rev-vdW-DF2 run on CH2CCCHCHCH + O → CH2CCCHCHC + OH reaction with all species adsorbed on Rh(211) finished: C–H distance in the transition state, breaking bond = 1.37 Å, d_TS(H-O), forming bond = 1.22 Å, rigid-slab imaginary frequency at the first-order saddle point, given as a positive number = 1413 cm⁻¹, net Bader charge of the adsorbate at the transition state = -1.22 e, zero-point vibrational energy correction to the forward reaction barrier = -0.10 eV
optB88-vdW//rev-vdW-DF2 run on atomic H coadsorbed with Cp on Ru(10-15) (Cp preadsorbed at 2.4 per nm²), in-plane cell area 1.69 nm² (remark: the same calculation in rev-vdW-DF2 missed its lab check on clean surfaces; the search may have missed a lower arrangement of the layer) finished: H2(g)-referenced formation energy = -0.55 eV
transition-state theory on r²SCAN+rVV10 run on amorphous HfO2 with 6.7 OH per 100 Å² of surface, reaction O-H* + SiH3Me → O-SiH2Me* + H2 (SiH3Me = methylsilane), A = 1.19 nm², P = 10 Pa (remark: not checked against measurements; one patch of a glass that a learned potential made; other bonds change too) finished: log10 of the prefactor of desorption of the gaseous product in s⁻¹ at 250 °C = 12.8, log10 of the desorption rate constant of the gaseous product in s⁻¹ at 250 °C = 12.9
RPBE + defect scattering theory run on MoSi2 (space group I4/mmm), off-center B on Mo's site (remark: not checked against measurements; only the initial slope, as a whole at.% may add far less) finished: direction-averaged residual resistivity per atomic percent in the dilute limit = 139 μΩ cm per at.%
PBE0-D3(BJ) run on the gas-phase reaction WCl4(NMe2)2 → WCl3(NMe2)2 + Cl finished: bond dissociation enthalpy, ΔH_298 = 246.7 kJ mol⁻¹, reaction entropy at 298 K and 1 bar = 137 J/(mol K)
r²SCAN+rVV10 run on bare Cu(111), reaction triazole → C2H2N3* + H* (by N-H scission; triazole = 1,2,4-triazole), 0.88 nm² cell (remark: this method missed its lab check on barriers) finished: activation energy from the adsorbed state = 0.99 eV, transition-state energy relative to the separated reactants = 0.03 eV
HSE06 hybrid DFT run on AlN, Pt on the Al site (PtAl), minimum-energy configuration at every charge state (remark: not checked against measurements) finished: ΔV_rel (q = -1, E_F = E_V) = 8.8 Å^3, relaxation volume ΔV_rel of the -1 charge state, Fermi energy at the conduction band edge = 1.8 Å^3, strain derivative of the defect formation energy, dE_f/dε, for biaxial tension in the (001) plane, q = -1, E_F at the VBM = -280 meV/%, dE_f/dε for uniaxial stress ∥ [100] (ε > 0 in tension, q = -1, E_F = E_VBM, min. over orientations) = -116 meV/%, upper limit over orientations of the formation energy vs. tensile strain slope, uniaxial stress along [100], charge -1, Fermi energy at the valence band edge = -66 meV/%
rev-vdW-DF2 run on Si-terminated CoSi2(111) slab with Ni substituted at one Si site 4.5 Å below the surface (remark: this method missed its lab check on pure metals; the thin clean slab is slightly more stable with its upper planes slid) finished: substitutional formation energy referenced to ferromagnetic solid Ni and to solid Si = 0.64 eV, E_seg (vs. equivalent site 6.1 Å deep, negative when this site is preferred) = -0.01 eV
LAK on r²SCAN geometries run on amorphous InGaZnO4 of low density (5.24 g/cm³), O atom (bonded to 1 In, 1 Ga and 1 Zn; 2.75 Å from the defect) at an O vacancy holding one H (charge -1; as H on metal; the missing O was bonded to 2 In, 1 Ga and 1 Zn; nearest metals Zn at 1.8 Å, Ga at 1.9 Å, In at 2.0 Å, In at 2.6 Å and In at 3.8 Å) (remark: such values missed their lab check; a learned potential made the glass; it may ionize in a larger cell; metals trap two of the electrons, and in HSE06 such forms are almost never as stable as charge +1) finished: electric quadrupole coupling constant C_Q of the O-17 nucleus = 4.13 MHz
PBE0-D3(BJ)//ωB97X-D3(BJ) run on electron attachment to an isolated C2F5COF molecule with dissociation into neutral CF2CFO and the CF3⁻ anion, parent molecule: pentafluoropropionyl fluoride (remark: not checked against measurements) finished: 0 K thermochemical threshold energy = 1.78 eV
transition-state theory on optB88-vdW//r²SCAN+rVV10 run on amorphous Ta2O5 with 4.7 OH per 100 Å² of surface, reaction O-[C4H12NSi]* + Hf(NMe2)4 → O-Hf(NMe2)3* + [C4H12NSi]NMe2 (Hf(NMe2)4 = tetrakis(dimethylamido)hafnium) at a full inhibitor layer of bis(dimethylamino)dimethylsilane (bound by SiMe2(NMe2)2 + H* → SiC4H12N* + C2H7N; 3.1 per nm²), less one molecule per cell,, A = 1.27 nm², P = 10 Pa (remark: not checked against measurements; from a constrained structure, not a true saddle; one patch of a glass that a learned potential made; other bonds change too; the slab has a lower form; the true top may be higher; with estimated vibrations) finished: log10(r_net / s⁻¹) per site at 150 °C, competing reactions neglected = -14.2, log10(r_net / s⁻¹) per site at 250 °C, competing reactions neglected = -12.8, log10(r_net / s⁻¹) per site at 350 °C, competing reactions neglected = -11.8
transition-state theory on optB88-vdW//r²SCAN+rVV10 run on clean (110) facet of W, acetone adsorbed, A = 1.13 nm² per cell (remark: not checked against measurements; the adsorbed molecule has a nearly broken bond) finished: Arrhenius activation energy E_a,des for desorption of the intact molecule, T = 250 °C = 1.89 eV, log10 k_des (k_des in s⁻¹) for desorption of the intact molecule at 150 °C = -3.8, log10 k_des (k_des in s⁻¹) for desorption of the intact molecule at 250 °C = 0.6, log10 k_des (k_des in s⁻¹) for desorption of the intact molecule at 350 °C = 3.5, log10 k_des (k_des in s⁻¹) for desorption of the intact molecule at 450 °C = 5.5
r2SCAN meta-GGA run on amorphous In-Ga-Zn oxide (In:Ga:Zn = 1:3:2), Ga atom (bonded to 4 O; 3.85 Å from the defect) at an O vacancy holding two H (charge +2; as one H on metal and a hydroxyl; the missing O was bonded to 1 Ga and 3 Zn; nearest metals Ga at 1.7 Å, Zn at 2.1 Å, Zn at 2.2 Å, Zn at 2.7 Å and Ga at 3.0 Å) (remark: such values missed their lab check; a learned potential made the glass; includes a lasting rearrangement of the glass) finished: ⁷¹Ga C_Q = -15.3 MHz, EFG asymmetry parameter η = 0.83
ωB97M-V/C-PCM//B3LYP-D4 with no outer waters run on the aqueous equilibrium [Ti(OH)4(H2O)2] + C2H2O4 ⇌ [Ti(C2O4)(OH)2(H2O)2] + 2 H2O, ligand, in any protonation state: oxalate (remark: not checked against measurements, and ωB97M-V/SMD's mean absolute error on binding constants is 8.1 log units) finished: log10 equilibrium constant (25 °C) = 12.5
r²SCAN-D4//ωB97X-D3(BJ) run on gas-phase ion-pair production with cation rearrangement (e⁻ + Nb(O)H2 → NbH2⁺ + O⁻ + e⁻) (remark: not checked against measurements) finished: 0 K thermochemical threshold energy = 13.52 eV
CCSD(T)//ωB97X-D3(BJ) run on gas-phase ion-pair formation e⁻ + BMeCl2 → BCl2⁺ + CH3⁻ + e⁻ (remark: not checked against measurements) finished: 0 K thermochemical threshold energy = 11.78 eV